Simulation summary

Crystal & Case & Method & Remark & ⁶⁷Zn quadrupole coupling C_Q (eQV_zz/h) [MHz] \\
\hline
a-InGaZnO$_4$ (low density, 5.24 g/cc) & Zn atom (bonded to 4 O at 1.87 to 2.23 Å), pristine, quenched model 7 & LAK on r²SCAN geometries & such values missed their lab check; a learned potential made the glass & -32.0 \\